First-principles data

Pd1 Pt3 Sc2 Zn3 [Cm, no. 8] was studied in WC (remark: doubtful: it includes the strain energy of another functional's geometry), where its energy of mixing from Sc2Pt4Zn3 and Sc2Pd4Zn3 in the C2/m structure equals -6.020 meV/atom.